First-principles data

formula & system & theory & ⁶⁹Ga nuclear quadrupole coupling eQV_zz/h [MHz] & integrated spin magnetization in the atom's Voronoi volume [electrons] \\
\hline
hexagonal GaN & Mn dopant on a Ga site next to a Li dopant on a Ga site, charge 0, spin 1, about Cs symmetry, nucleus: Ga with 4 N at 1.93 to 2.02 Å, 3.19 Å from the atom with the most spin & PBEsol on HSE06 geometries & 19.7 & 0.007 \\